Calculated properties

Formula  Symmetry  System  Functional  Remark  ¹⁷O isotropic hyperfine coupling constant [MHz]  ¹⁷O anisotropic HFCC A_aniso (A∥ = A_iso + 2A_aniso) [MHz]  e²qQ/h for ¹⁷O [MHz]  Integrated spin magnetization in the atom's Voronoi volume [electrons]
α-quartz SiO₂  P3₂21  Bᵢ defect, charge +2, spin 1/2, about C1 symmetry, nucleus: O with 2 Si at 1.59 to 1.63 Å, 2.67 Å from the atom with the most spin  DD-PBE0 on HSE06 geometries  this charge is never the stable one  -28.9  -7.95  -5.39  0.058